First-principles data

Within HSE06 hybrid DFT, Si on Hf's site next to Ta on Hf's site in HfO2 (Pca21) (remark: some electrons of Si_Hf–Ta_Hf(-7) may be the host's own; Si_Hf–Ta_Hf(-7) may not be converged; shallow levels aren't counted) is found to have a lowest stable q of -7 e.